Calculated properties

formula	space group	case	measured	method	result
CsCl-type YZn	-	-	a = 3.558 Å (β' (ordered beta-brass type), single crystal, 4.2 K, X-ray diffraction)	DFT-PBEsol	lattice constant a 3.511 Å
SnGe4Si7	Cm	P substituting for Si (site 2 of 7), 14.3% P	-	DFT (LDA)	calculated HOMO-LUMO gap 0.000 eV